Simulation summary

At the r2SCAN level, Fe21Ge4BAs3 (P-3m1) shows a formation energy of -0.01 eV/atom.